DFT results

## B2Mn2Sc (space group I4/mmm, no. 139)
DFT (r2SCAN) results
logarithmic derivative of the magnetic moment with respect to volume: 2.03
inverse volume compressibility: 143 GPa

## Co2RhW (space group Cmcm, no. 63)
DFT (r2SCAN) results
logarithmic derivative of the magnetic moment with respect to volume: 2.08
inverse volume compressibility: 262 GPa

## Bi2RuSc3Zr3 (space group P-62m, no. 189)
DFT (r2SCAN) results
logarithmic derivative of the magnetic moment with respect to volume: 2.93
inverse volume compressibility: 85.0 GPa

## Cu6Eu2P5 (space group I4/mmm, no. 139)
DFT (r2SCAN) results
logarithmic derivative of the magnetic moment with respect to volume: 0.06
inverse volume compressibility: 105 GPa

## GdGa (space group Cmcm)
DFT (r2SCAN) results
logarithmic derivative of the magnetic moment with respect to volume: -0.08
inverse volume compressibility: 66.1 GPa

## Al5Co6W (space group Cmmm, no. 65)
DFT (r2SCAN) results
logarithmic derivative of the magnetic moment with respect to volume: 1.95
inverse volume compressibility: 189 GPa

## As2Ba4P (space group I-42d, no. 122)
r2SCAN+rVV10 results
logarithmic derivative of the magnetic moment with respect to volume: 1.21
inverse volume compressibility: 35.5 GPa

## MnFeGe (space group Pnma)
DFT (r2SCAN) results
logarithmic derivative of the magnetic moment with respect to volume: 1.16
inverse volume compressibility: 102 GPa

## VCrRhIr (space group Pmmm)
DFT (r2SCAN) results
logarithmic derivative of the magnetic moment with respect to volume: 1.52
inverse volume compressibility: 241 GPa

## Ni2RhS4 (space group P-1)
DFT (r2SCAN) results
logarithmic derivative of the magnetic moment with respect to volume: 3.83
inverse volume compressibility: 97.4 GPa

## CrGaRhZn (space group F-43m, no. 216)
DFT (r2SCAN) results
logarithmic derivative of the magnetic moment with respect to volume: 0.68
inverse volume compressibility: 154 GPa

## Sb2TiZr3 (space group Immm, no. 71)
DFT (r2SCAN) results
logarithmic derivative of the magnetic moment with respect to volume: 2.43
inverse volume compressibility: 115 GPa